{"compound": "gaseous GaF2", "system": "name: gallium difluoride", "method": "binary-encounter-Bethe (BEB) theory on G0W0 levels//ωB97X-D3(BJ)", "remark": "this method missed its lab check", "peak total electron-impact ionisation cross-section [Å²]": 5.44}
{"compound": "hydroxylated bixbyite Y2O3(111), with 3.1 bridging OH per nm², after replacing 0.5 OH per nm² by Br", "system": "1.94 nm² surface cell", "method": "r2SCAN+rVV10", "mean net atomic charge (Bader) before modification, surface Y that gains 1 added Br neighbours [e]": 2.23, "⟨q_Bader⟩ after modification, surface Y coordinated by 1 added Br [e]": 2.20, "starting mean length of the surviving Y–O back bonds at surface Y to which 1 added Br will be bonded [Å]": 2.276, "post-modification average Y–O back-bond distance (unbroken bonds) at surface Y sites with 1 added Br [Å]": 2.264}
{"compound": "regular-density glassy SiO2 (structure created by bond switching)", "system": "reaction Si-O + HBr → Si-Br + H-O of one molecule with one Si-O bond, for one 1.64 Å Si–O bond chosen for its low-energy transition state, attacked Si coordinated by 4 O, leaving O by 2 Si, Si–O–Si angle 113°", "method": "r2SCAN on r2SCAN+rVV10 geometries", "remark": "not checked against measurements; the glass is a bond-switching model", "insertion energy of the intact molecule from the gas phase to a site beside the bond in the empty glass [eV]": 0.06}
{"compound": "a 2-atom Mo cluster on bare monoclinic ZrO2(-111)", "system": "lowest form found, unreacted with the surface", "method": "HSE06+D3(BJ)//r2SCAN+rVV10", "remark": "the same calculation in r2SCAN+rVV10 missed its lab check", "cohesive energy per atom of the adsorbed cluster, including its bonding to the surface, vs. free atoms (positive = bound) [eV]": 2.66}
{"compound": "amorphous InGaO_x (In/Ga = 1/5)", "system": "O atom (neighbours Ga at 1.89 Å (which has 4 O), Ga at 1.90 Å (4 O), Ga at 2.02 Å (4 O); 1.98 Å from the defect) at an O vacancy (charge 0; the missing O was bonded to 3 Ga; nearest metals Ga at 1.5 Å, Ga at 1.7 Å, Ga at 1.9 Å, Ga at 3.6 Å and Ga at 3.6 Å)", "method": "LAK on r2SCAN geometries", "remark": "such values missed their lab check; a learned potential made the glass", "¹⁷O QCC (C_Q) [MHz]": 4.26, "EFG asymmetry parameter η": 0.69}
{"compound": "N diffusion into the Mo(110) surface", "system": "most weakly bound N adatom at a coverage of 10.7 atoms/nm² (6 per cell), the rest remaining adsorbed, from its most stable surface site to its most stable subsurface site within 2.15 Å of the surface", "method": "BEEF-vdW on rescaled rev-vdW-DF2 geometries", "remark": "not checked against measurements; the saddle leads to a state with another adatom moved; not the effective barrier, as the route passes a lower minimum that would trap the atom", "energy of the saddle point relative to the starting site, without zero-point energy [eV]": 1.50}
{"compound": "hydroxylated monoclinic HfO2(-111), with 2.3 terminal OH, 2.3 bridging OH and 2.3 H2O per nm²", "system": "reaction O-H* + SiH(NMe2)3 → O-SiH(NMe2)2* + HNMe2 (first ligand exchange), 1.31 nm² cell", "method": "r2SCAN+rVV10", "d(Si-O) of the new bond, product [Å]": 1.63}
{"compound": "amorphous GaZnO_x (Ga/Zn = 1/1)", "system": "Zn atom (bonded to 3 O and 1 H; to 4 O without the defect; 2.06 Å from the defect) at an O vacancy holding two H (charge +2; as one H on metal and a hydroxyl; the missing O was bonded to 1 Ga and 2 Zn; nearest metals Ga at 1.7 Å, Zn at 2.1 Å, Zn at 2.1 Å, Zn at 2.9 Å and Zn at 3.8 Å)", "method": "r2SCAN", "remark": "such values missed their lab check; a learned potential made the glass", "zinc-67 quadrupolar coupling C_Q [MHz]": 39.0, "EFG asymmetry parameter η": 0.30}
{"compound": "the gas-phase dissociation LaH(OiPr)2 → La(OiPr)2 + H", "method": "B2GP-PLYP-D3(BJ)//ωB97X-D3(BJ)", "remark": "not checked against measurements", "BDE at 0 K [eV]": 2.64}
{"compound": "rutile TiO2 with 1 W for Ti and 2 N for O in 16 formula units", "system": "lowest arrangement found, stress-free, space group Fmm2, the ideal rutile cell's axes a ≤ b", "method": "r2SCAN+rVV10", "remark": "not checked against measurements; the cell is polar, so this may be a frozen ferroelectric's response; undoped rutile TiO2 comes out much too soft; includes local shifts around the defects", "ionic contribution to the polarization based on formal charges [μC/cm2]": 13.4}
{"compound": "interstitial H near the interface of SiO2 on the polar faces of GaN", "system": "1.8 Å into the amorphous SiO2 from interface 1, the Ga face, (0001), of GaN against SiO2, bonded to 1 O at charge +1, bonded to 1 Ga at charge -1", "method": "HISS", "remark": "one site in one model; the same calculation in HSE06 missed its lab check", "thermodynamic charge-state transition energy (+1/-1) from the valence band top of GaN [eV]": 2.98}
{"compound": "amorphous oxide with a metal composition of In:Ga:Zn = 1:2:1", "system": "O atom (neighbours Ga at 1.83 Å (which has 4 O), Ga at 1.86 Å (4 O), In at 2.14 Å (6 O)), pristine structure from quench run 6, 1 eV line broadening, absolute energy scale set by the measured peak of ZnO", "method": "r2SCAN with a full core hole", "remark": "not checked against measurements; a learned potential made the glass", "σ_peak (O K-edge absorption, 1st of 3 peaks) [Mb]": 0.78, "oxygen K-edge photoabsorption cross section at peak 2 of 3 [Mb]": 0.97, "σ_peak (O K-edge XAS, peak 3 of 3) [Mb]": 0.88}
{"compound": "OH⁻-induced Si–Si cleavage of Si(SiH3)F2-SiH3 in water (cluster model for Si)", "system": "2 extra explicit H2O, [etchant] = 1 M, associative pathway", "method": "ωB97M-V/C-PCM//B3LYP-D4", "remark": "this method missed its lab check; the change with temperature is unreliable", "log10 of the per-bond transition state theory rate in s⁻¹ at 80 °C in 1 M etchant": 5.6}
{"compound": "amorphous GaZnO_x (Ga/Zn = 2/1)", "system": "O atom (bonded to 1 Ga and 2 Zn; to 2 Ga and 2 Zn without the defect; 2.16 Å from the defect) at an O vacancy holding one H (charge +1; as H on metal; the missing O was bonded to 2 Ga and 2 Zn; nearest metals Ga at 2.2 Å, Zn at 2.4 Å, Ga at 2.4 Å, Zn at 2.6 Å and Ga at 3.5 Å)", "method": "r2SCAN", "remark": "such values missed their lab check; a learned potential made the glass", "¹⁷O QCC (C_Q) [MHz]": -4.32, "EFG asymmetry parameter η": 0.85}
{"compound": "a single Au adatom at an A step (with a square microfacet) of Ag(111)", "method": "r2SCAN+rVV10", "shortest distance to an Ag atom at the bottom of the step [Å]": 2.72, "Bader net atomic charge at the bottom of the step [e]": -0.34, "absolute Hirshfeld spin magnetic moment at the base of the step [μ_B]": 0.00}
{"compound": "rock-salt SrO with 1 Mg for Sr in 16 formula units", "system": "stress-free, space group R3m, pseudocubic axes a ≤ b ≤ c", "method": "PBEsol", "remark": "the same calculation in r2SCAN+rVV10 missed its lab check", "ω_soft (E ∥ a) [cm^-1]": 204, "b-axis soft-mode frequency [cm^-1]": 204, "soft-mode frequency along the c axis [cm^-1]": 204, "relative weight of the soft mode in the phonon part of the permittivity (E ∥ a)": 0.24, "soft-mode fraction of the ionic dielectric constant along b": 0.24, "soft-mode share of the c-axis lattice permittivity": 0.24}
{"compound": "acid dissociation C4H5O5⁻ ⇌ C4H4O5²⁻ + H⁺ in aqueous solution", "system": "ligand, in any protonation state: L-malate", "method": "ωB97M-V/SMD//B3LYP-D4 with no outer waters and a literature proton hydration energy", "remark": "this method missed its lab check; the method's mean absolute error on like measurements is 3.0 log units", "−log Ka at 25 °C": 6.6, "standard Gibbs free energy change for the reaction at 25 °C [kJ/mol]": 37.7}
{"compound": "clean AlAs(001)-c(4×4)β", "system": "reaction In(CH3)3(g) → In(CH3)2* + CH3* (dissociative adsorption) at the two atoms of one dimer (bare As and bare As), the dimer is the middle one of its block, 1.28 nm² cell", "method": "RPBE//r2SCAN+rVV10", "remark": "r2SCAN+rVV10 missed its lab check on barriers; other bonds change too; the saddle covers only part of the step", "ΔE‡ relative to the adsorbed reactants [eV]": 1.08, "relative energy of the TS (separated reactants = 0) [eV]": 1.30}
{"compound": "H-terminated Si(100)-(2×1) (one H per dimer atom)", "system": "C atom (in C5HCuF6O2; bonded to 3 F and C; one of 2 alike) of the adsorbed product of the step Si-H* + Cu(hfac)2 → Si-Cu(hfac)* + Hhfac, surface concentration Γ = 0.85 nm⁻²", "method": "HSE06 ΔSCF on r2SCAN+rVV10 geometries", "remark": "not checked against measurements; the product may have lower forms", "shift in C 1s core ionisation energy relative to carbon attached to 4 H in CH4 gas [eV]": 6.18}
{"compound": "reaction Al(N(CH3)2)2* → Al(N(CH3)2)* + N(CH3)2* on Al/Cu-terminated η2-CuAl(001) (axes b < c < a)", "method": "harmonic transition-state theory on optB88-vdW//rev-vdW-DF2", "remark": "the same calculation in rev-vdW-DF2 missed its lab check on barriers; the barrier may be too low, as DFT didn't follow the whole path", "log10 k_fwd (s⁻¹) at 200 °C": 0.9, "log10 k_fwd (s⁻¹) at 300 °C": 3.1, "log10 k_fwd (s⁻¹) at 400 °C": 4.7, "lg(k_rev/s⁻¹) at 300 °C, site-normalised, unit coverages": 6.0}
{"compound": "(100) surface of Si0.5Ge0.5 in the 2×1 reconstruction with one H at each end of every dimer", "system": "etch step (*Ge)GeH3 + *Ge-H → *Ge + *Ge + GeH4(g) (GeH4 leaving, with a neighbour's H; once the site has reacted with 2 H2), 1.22 nm² surface cell", "method": "r2SCAN+rVV10", "remark": "this method missed its lab check on barriers; may include the relief of strain in an etched pit; one random arrangement of the alloy", "reverse barrier from the adsorbed products [eV]": 0.52}
{"compound": "RuCp2 adsorbed on AlN(0001), with OH on three in four of the top Al atoms and H2O on the rest", "system": "molecularly adsorbed at 1.00 per nm²", "method": "r2SCAN+rVV10", "remark": "the slab has an unscreened polarization field; the surface is metastable, as it has a lower form; a bond of the surface opens", "surface deformation energy [eV]": 0.02, "molecular deformation energy on adsorption [eV]": 0.00, "adsorbate-slab interaction energy, excluding deformation energies [eV]": -0.58, "change in nonlocal dispersion energy on adsorption [eV]": -0.39}
{"compound": "reaction Al(iPr-amd)(CH3)* → Al(iPr-amd)* + CH3* on Co(0001)", "system": "iPr-amd: N,N'-diisopropylacetamidinate", "method": "optB88-vdW//rev-vdW-DF2", "remark": "the same calculation in rev-vdW-DF2 missed its lab check", "forward barrier Ea,fwd, referenced to the adsorbed reactant [eV]": 1.65}
{"compound": "Si-H cleavage reaction between the NH2O⁻ anion and SiGe in aqueous media (cluster model: Si(GeH3)3-H)", "system": "3 extra explicit H2O, [etchant] = 1 M, associative pathway", "method": "ωB97M-V/C-PCM//B3LYP-D4", "remark": "this method missed its lab check", "Δ‡G at 25 °C (greatest increase from the reactants or any preceding local minimum) [kJ/mol]": 81.8, "log10 of the per-bond transition state theory rate in s⁻¹ at 25 °C in 1 M etchant": -1.5}
{"compound": "N-doped amorphous In-Zn-O (one N_O, In:Zn = 1:2)", "system": "O site, original bond lengths Zn–O 2.00 Å, In–O 2.08 Å, Zn–O 2.09 Å, In–O 2.09 Å, EF at the CBM, referenced to ½N2 and ½O2", "method": "DD-PBE0", "remark": "a learned potential made the glass; not checked against measurements, and a related check on crystals missed; one site in one model; may include the glass's own relaxation; a lower form of another sort isn't counted", "E_f (q = -1) [eV]": 3.76}
{"compound": "aqueous cleavage of the Si-N bond of Si(SiH3)2(NH2)-NHSiH3 (a cluster model of silicon-rich nitride) by water", "system": "3 additional explicit water molecules, pure water, associative mechanism", "method": "ωB97M-V/C-PCM//B3LYP-D4", "remark": "this method missed its lab check", "G(reactant complex) − G(separated reactants) at 25 °C [kJ/mol]": 23.9, "activation free energy ΔG‡ from the isolated reactants to TS1 at 25 °C (H transfer with formation of the Si-O bond) [kJ/mol]": 84.6, "Gibbs free energy of the first intermediate (adduct) relative to the separated reactants at 25 °C [kJ/mol]": 9.1, "ΔG‡ of TS2 (2 H transfers) measured from the separated reactants at 25 °C [kJ/mol]": 83.5, "ΔG of the second intermediate vs. separated reactants (adduct, 25 °C) [kJ/mol]": 43.5, "relative Gibbs energy of TS3 (Si-N scission and H transfer, 25 °C, separated reactants = 0) [kJ/mol]": 65.3}
{"compound": "the gas-phase oxidative addition W(CO)5 + PH3 → WH(PH2)(CO)5", "method": "CCSD(T)//ωB97X-D3(BJ)", "remark": "the same calculation in ωB97M-V missed its lab check on transition metals' reaction enthalpies; a species has a lower, rearranged form", "enthalpy change from reactants to products at 298 K [kJ/mol]": -52.4}
{"compound": "CH3CH2I adsorbed on Ir(111) precovered with 3.1 acac per nm²", "system": "1.61 nm² cell, acac: acetylacetonate", "method": "rev-vdW-DF2", "remark": "the layer has a lower arrangement that the search missed; the search may have missed a lower arrangement of the layer", "length of the longest C-H bond within the adsorbed species [Å]": 1.10, "intra-adsorbate C–C bond length [Å]": 1.51, "d(C–I) in the adsorbate [Å]": 2.19}
{"compound": "β-Si3N4(0001) functionalized with NH2 at 6.0/nm² and NH at 6.0/nm²", "system": "band of the rock of NH2 bonded to two Si (one mode per cell) at the reacting site after the step N-H* + MoCl5 → N-MoCl4* + HCl, cell area 1.5 nm²", "method": "r2SCAN+rVV10", "remark": "other bonds also changed, which the equation doesn't show; the product may have lower forms; less sure, as it couples to atoms that were held", "assigned motion's contribution to the vibrational band [%]": 79}
{"compound": "O_i in a-In-Ga-O (In:Ga = 1:1)", "system": "where the defect of charge 0 is a peroxide species, first O coordinated to Ga at 1.91 Å and In at 2.38 Å, second to In at 2.12 and 2.13 Å, EF at the bottom of the conduction band, with respect to 1/2 O2", "method": "DD-PBE0", "remark": "a learned potential made the glass; not checked against measurements, and a related check on crystals missed; one site in one model", "E_f (q = 0) [eV]": 1.01, "E_f (q = -2) [eV]": -1.18}
{"compound": "gaseous ClF3", "system": "name: chlorine trifluoride", "method": "G0W0@ωB97X-D3(BJ)//ωB97X-D3(BJ)", "remark": "not checked against measurements", "electron binding energy of occupied level 8, numbered downward from the highest with degenerate levels taken together [eV]": 20.4, "electron binding energy of occupied level 9, numbered downward from the highest with degenerate levels taken together [eV]": 28.1, "electron binding energy of occupied level 10, numbered downward from the highest with degenerate levels taken together [eV]": 37.3, "electron binding energy of occupied level 11, numbered downward from the highest with degenerate levels taken together [eV]": 40.6}
{"compound": "amorphous InGaZn4O7 with an amorphous HfO2 overlayer", "system": "Zn atom (bonded to 3 O at 1.95 to 2.10 Å and 2 F at 2.07 to 2.17 Å; bonded to the added F; 1.1 Å into the amorphous InGaZn4O7 from the interface) at an O vacancy with added 2 F (charge 0; 1.3 Å into the amorphous InGaZn4O7 from the interface) in a stack", "method": "HSE06 ΔSCF", "remark": "atoms' shifts narrowly missed their lab check; one small model of the interface", "Zn 2p BE shift vs. the same atom without the defect [eV]": 0.43}